Compound & Symmetry & Method & Poisson's ratio (Voigt–Reuss–Hill average) & Longitudinal sound velocity v$_{l}$ (polycrystalline) [km/s] & Transverse wave speed c$_{T}$ in a polycrystalline solid [km/s] & Debye temperature (elastic) [K] & experimental value \\
\hline
WCo2 & C2/m & DFT-r2SCAN & 0.307 & 5.846 & 3.085 & 450.1 & - \\
Ti5Rh3 & Im-3m & DFT-PBEsol & 0.373 & 5.710 & 2.565 & 352.4 & - \\
Cs2MnI6 & Fm-3m & DFT-PBEsol & 0.304 & 1.915 & 1.017 & 99.83 & - \\
rock-salt ZnTe & - & DFT-PBEsol & 0.323 & 3.759 & 1.922 & 226.6 & ZnTe (F-43m): Poisson's ratio = 0.31, longitudinal speed of sound = 3.8 km/s (298 K); ZnTe (cubic, F-43m): Debye temperature = 225 K (single crystal) \\